[HSE06] a Ga vacancy near the interface of Al2O3 on Ga-terminated GaAs(001), 6.1 Å into the GaAs from interface 1, the upper cation-terminated (001) face of GaAs against Al2O3, at a site bonded to 4 As (remark: one site in one model; the defect moves or rebonds away from this site; not converged with the cell's size; a broken-symmetry spin state; this method missed its lab check): U_eff = E(q+1) + E(q−1) − 2E(q) at q = 0 = -0.62 eV, U_eff = E(q+1) + E(q−1) − 2E(q) at q = -1 = -0.06 eV
[HISS] oxygen interstitial near the heterointerface of an amorphous Al2O3 film on amorphous InGaZnO4, 1.5 Å into the amorphous InGaZnO4 from interface 2, bonded to 1 In + 2 O at charge +2, bonded to 1 Al + 1 Ga + 1 In + 1 Zn at charge -2 (remark: one site in one model; its depth differs with its charge; the same calculation in HSE06 missed its lab check): U_eff = E(q+1) + E(q−1) − 2E(q) at q = 0 = 0.48 eV
[r2SCAN] C_i near the SiO2/4H-SiC(1-100) interface, at a depth of 5.1 Å in amorphous SiO2 from interface 2, first shell of 1 O + 1 Si for defect charge +2 and 1 O + 2 Si for -2 (remark: one site in one model; includes a wider rearrangement of the stack; the defect moves or rebonds away from this site; not converged with the cell's size; the same calculation in HSE06 missed its lab check): U_eff = E(q+1) + E(q−1) − 2E(q) at q = +1 = 0.00 eV
[HSE06] In on the P sublattice near the interface of an In0.5Ga0.5As film pseudomorphic to InP(001), 8.1 Å inside the InP layer from interface no. 1, 4-fold In coordination (remark: one site in one model; this method missed its lab check): U_eff = E(q+1) + E(q−1) − 2E(q) at q = 0 = 0.33 eV, U_eff = E(q+1) + E(q−1) − 2E(q) at q = -1 = 0.41 eV
[HISS] Ga_As defect near the HfO2-on-GaAs(110) interface, at 3.1 Å into GaAs off interface 1, the GaAs (110) upper face bordering HfO2, with bonds to 4 Ga (remark: one site in one model; includes a wider rearrangement of the stack; not converged with the cell's size; the same calculation in HSE06 missed its lab check): U_eff = E(q+1) + E(q−1) − 2E(q) at q = +1 = -0.13 eV
[TASK] oxygen interstitial near the heterointerface of an amorphous HfO2 film on amorphous InGaZnO4, 1.1 Å into the amorphous HfO2 from interface 2, bonded to 1 Hf + 1 O + 1 Zn at charge +2, bonded to 3 Hf at charge -2 (remark: one site in one model; the same calculation in HSE06 missed its lab check): U_eff = E(q+1) + E(q−1) − 2E(q) at q = -1 = -0.94 eV
[TASK] O vacancy in the interfacial region of orthorhombic HfO2(100) on amorphous Al2O3, d = 5.1 Å from interface 2 into a-Al2O3, local coordination 3 × Al (remark: one site in one model; a lower structure may be missing; the same calculation in HSE06 missed its lab check): U_eff = E(q+1) + E(q−1) − 2E(q) at q = +1 = 0.18 eV
[TASK] Sb on Si's site near the interface of SiO2 on Si(001) (model 3), 1.2 Å into the amorphous SiO2 from interface 2, at a site bonded to 4 O (remark: one site in one model; includes a wider rearrangement of the stack; not converged with the cell's size; the same calculation in HSE06 missed its lab check): U_eff = E(q+1) + E(q−1) − 2E(q) at q = 0 = 0.29 eV
[r2SCAN] P substituting for Si near the interface of SiO2 on Si3N4, layer: amorphous SiO2, distance from interface 2: 0.9 Å, bonded atoms: 1 N + 3 O (remark: one site in one model; the same calculation in HSE06 missed its lab check): U_eff = E(q+1) + E(q−1) − 2E(q) at q = 0 = -0.14 eV
[DD-PBE0] oxygen interstitial (O_i) in amorphous InGaZnO4, at a site where it rests at charge 0 as a peroxide ion, with O bonded to Ga at 2.00 Å, Zn at 2.28 Å, and O bonded to Ga at 1.93 Å, Zn at 2.14 Å, In at 2.43 Å (remark: a learned potential made the glass; not checked against measurements, and a related check on crystals missed; a single hole may be bound too weakly; one site in one model): defect correlation energy U_eff = -0.44 eV
[HISS] N-on-O substitutional defect near the amorphous Al2O3/amorphous InGaZn4O7 heterointerface, layer: amorphous Al2O3, distance from interface 1: 0.8 Å, bonded atoms: 2 Al + 1 Zn (remark: one site in one model; the same calculation in HSE06 missed its lab check): U_eff = E(q+1) + E(q−1) − 2E(q) at q = 0 = 2.21 eV
[HISS] Si-on-Al substitutional defect near the amorphous Al2O3/amorphous SiO2 heterointerface, d = 4.9 Å from interface 2 into a-Al2O3, local coordination 5 × O (remark: one site in one model; includes a wider rearrangement of the stack; the same calculation in HSE06 missed its lab check): U_eff = E(q+1) + E(q−1) − 2E(q) at q = +1 = 5.48 eV
[HISS] N-on-O substitutional defect near the amorphous Al2O3/amorphous InGa3Zn2O8 heterointerface, d = 5.2 Å from interface 1 into a-Al2O3, local coordination 4 × Al (remark: one site in one model; includes a wider rearrangement of the stack; not converged with the cell's size; the same calculation in HSE06 missed its lab check): U_eff = E(q+1) + E(q−1) − 2E(q) at q = +4 = -1.24 eV, U_eff = E(q+1) + E(q−1) − 2E(q) at q = +3 = 1.13 eV, U_eff = E(q+1) + E(q−1) − 2E(q) at q = +2 = -0.21 eV, U_eff = E(q+1) + E(q−1) − 2E(q) at q = +1 = -0.01 eV
[r2SCAN] interstitial O near the HfO2/Ge(001) interface, 1.1 Å into the Ge from interface 1, the upper (001) face of Ge against HfO2, bonded to 2 Ge at charge +2, bonded to 1 Ge + 1 Hf at charge -2 (remark: one site in one model; includes a wider rearrangement of the stack; not converged with the cell's size; the same calculation in HSE06 missed its lab check): U_eff = E(q+1) + E(q−1) − 2E(q) at q = +1 = -0.85 eV
[HSE06] V_Ga near the interface of SiO2 on the polar faces of Al0.25Ga0.75N, 0.8 Å into the Al0.25Ga0.75N from interface 1, the metal face, (0001), of Al0.25Ga0.75N against SiO2, at a site bonded to 3 N + 1 O (remark: one site in one model; includes a wider rearrangement of the stack; not converged with the cell's size; this method missed its lab check): U_eff = E(q+1) + E(q−1) − 2E(q) at q = 0 = -0.12 eV, U_eff = E(q+1) + E(q−1) − 2E(q) at q = -1 = 0.05 eV, U_eff = E(q+1) + E(q−1) − 2E(q) at q = -2 = 0.54 eV
[HISS] single arsenic vacancy near the interface of fully strained In0.5Al0.5As on (001)-oriented In0.5Ga0.5As, depth in In0.5Al0.5As = 8.1 Å relative to interface 2, first-shell neighbours 2×Al, 2×In (remark: one site in one model; includes a wider rearrangement of the stack; the same calculation in HSE06 missed its lab check): U_eff = E(q+1) + E(q−1) − 2E(q) at q = -1 = 0.49 eV
[r2SCAN] O interstitial defect in the vicinity of the monoclinic HfO2(001)/a-SiO2 interface, inside the monoclinic HfO2 layer, 0.1 Å away from interface 1, 1-fold coordinated by O at charge +2 and 2-fold by Si at charge -2 (remark: one site in one model; includes a wider rearrangement of the stack; the defect moves or rebonds away from this site; not converged with the cell's size; its depth differs with its charge; the same calculation in HSE06 missed its lab check): U_eff = E(q+1) + E(q−1) − 2E(q) at q = +1 = -1.46 eV, U_eff = E(q+1) + E(q−1) − 2E(q) at q = 0 = 0.72 eV, U_eff = E(q+1) + E(q−1) − 2E(q) at q = -1 = 0.19 eV
[r²SCAN+rVV10] interstitial H near the interface of amorphous Al2O3 on SnO(001), 5.3 Å into SnO from interface 2, bonded to 1 O in charge state +1 and to 2 Sn in charge state -1 (remark: one site in one model; the same calculation in HSE06 missed its lab check): U_eff = E(q+1) + E(q−1) − 2E(q) at q = 0 = -0.30 eV
[HSE06] Zn-on-Hf substitutional defect near the amorphous HfO2/amorphous InGaZn4O7 heterointerface, d = 1.0 Å from interface 2 into a-HfO2, local coordination 7 × O (remark: one site in one model; includes a wider rearrangement of the stack; involves a charge at which the stack's own anions bond to each other; not converged with the cell's size; this method missed its lab check): U_eff = E(q+1) + E(q−1) − 2E(q) at q = +1 = -0.39 eV
[TASK] V_As near the Al2O3/In0.5Ga0.5As(110) interface, 9.1 Å into the In0.5Ga0.5As from interface 2, the lower (110) face of In0.5Ga0.5As against Al2O3, site bonded to 2 Ga + 2 In (remark: one site in one model; the defect moves or rebonds away from this site; the same calculation in HSE06 missed its lab check): U_eff = E(q+1) + E(q−1) − 2E(q) at q = -2 = -0.17 eV
[r2SCAN] O_i in a-In-Ga-Zn-O (In:Ga:Zn = 3:2:1), at a site where it rests at charge 0 as a peroxide ion, with O bonded to Ga at 1.89 Å, Ga at 2.06 Å, and O bonded to Ga at 2.08 Å, In at 2.15 Å, In at 2.34 Å (remark: a learned potential made the glass; not checked against measurements, and a related check on crystals missed; a single hole may be bound too weakly; one site in one model): defect correlation energy U_eff = -0.30 eV
[r2SCAN] an interstitial O2 molecule in amorphous Ga-Zn oxide (Ga:Zn = 1:2), at a site beside a void where it rests at charge 0 as a triplet O2 molecule, with O bonded to no metal, and O bonded to Zn at 2.49 Å (remark: a learned potential made the glass; not checked against measurements, and a related check on crystals missed; one site in one model): defect correlation energy U_eff = 0.09 eV
[r2SCAN] In vacancy near the interface of HfO2 on In-terminated InAs(001), 3.5 Å into the InAs from interface 2, the lower cation-terminated (001) face of InAs against HfO2, at a site bonded to 4 As (remark: one site in one model; not converged with the cell's size; the same calculation in HSE06 missed its lab check): U_eff = E(q+1) + E(q−1) − 2E(q) at q = -1 = 0.63 eV
[HSE06] near-interface Si vacancy, HfO2/SiO2 on (001) Si, in Si, 7.2 Å from interface 1 (upper Si(001) face in contact with SiO2), site coordinated by 4 Si (remark: one site in one model; a nearby site is lower; a lower state of another sort isn't counted; the defect moves or rebonds away from this site; this method missed its lab check): U_eff = E(q+1) + E(q−1) − 2E(q) at q = 0 = 0.29 eV, U_eff = E(q+1) + E(q−1) − 2E(q) at q = -1 = 0.43 eV
[HSE06] an O vacancy near the interface of SiO2 on relaxed Si0.25Ge0.75(001), 3.1 Å into the amorphous SiO2 from interface 1, at a site bonded to 2 Si (remark: one site in one model; not converged with the cell's size; this method missed its lab check): U_eff = E(q+1) + E(q−1) − 2E(q) at q = +1 = -1.95 eV
[HSE06+D3(BJ)] O vacancy near the interface between amorphous Al2O3 and monolayer WSe2, Al2O3 on top, d = 2.1 Å from interface 1 into a-Al2O3, local coordination 3 × Al (remark: one site in one model; not converged with the cell's size; a lower structure may be missing; this method missed its lab check): U_eff = E(q+1) + E(q−1) − 2E(q) at q = +1 = -0.83 eV
[TASK] O vacancy near the interface between amorphous HfO2 and monolayer WSe2, HfO2 on top, d = 2.0 Å from interface 1 into a-HfO2, local coordination 3 × Hf (remark: one site in one model; the defect moves or rebonds away from this site; includes a wider rearrangement of the stack; a lower structure may be missing; the same calculation in HSE06 missed its lab check): U_eff = E(q+1) + E(q−1) − 2E(q) at q = +1 = -0.54 eV
[HSE06] interstitial hydrogen near the interfaces of SiO2 with the two polar faces of GaN, 1.6 Å into the amorphous SiO2 from interface 1, the Ga face, (0001), of GaN against SiO2, bonded to 1 O at charge +1, bonded to 1 Ga at charge -1 (remark: one site in one model; the H stays a proton, with its electrons on the stack's own atoms; this method missed its lab check): U_eff = E(q+1) + E(q−1) − 2E(q) at q = 0 = -1.13 eV
[HISS] near-interface oxygen vacancy in a-ZrO2/a-SiO2, layer: amorphous SiO2, distance from interface 2: 1.4 Å, bonded atoms: 2 Si + 1 Zr (remark: one site in one model; the same calculation in HSE06 missed its lab check): U_eff = E(q+1) + E(q−1) − 2E(q) at q = +1 = -1.08 eV
[TASK] near-interface oxygen vacancy in a-La2O3/a-SiO2, d = 2.4 Å from interface 1 into a-La2O3, local coordination 3 × La (remark: one site in one model; not converged with the cell's size; a broken-symmetry spin state; the same calculation in HSE06 missed its lab check): U_eff = E(q+1) + E(q−1) − 2E(q) at q = -1 = 0.39 eV
[HSE06] interstitial O near the interface of amorphous ZrO2 on amorphous Al2O3, 4.3 Å into the amorphous ZrO2 from interface 1, bonded to 1 O + 2 Zr at charge +2, bonded to 3 Zr at charge -2 (remark: one site in one model; its depth differs with its charge; this method missed its lab check): U_eff = E(q+1) + E(q−1) − 2E(q) at q = 0 = 1.60 eV, U_eff = E(q+1) + E(q−1) − 2E(q) at q = -1 = -1.07 eV
[r2SCAN] interstitial O in amorphous In-Ga-Zn oxide (In:Ga:Zn = 4:1:1), at a site where it rests at charge 0 as a peroxide ion, with O bonded to Zn at 2.08 Å, In at 2.16 Å, and O bonded to In at 2.18 Å, In at 2.31 Å, Zn at 2.36 Å (remark: a learned potential made the glass; not checked against measurements, and a related check on crystals missed; a single hole may be bound too weakly; one site in one model): defect correlation energy U_eff = -0.67 eV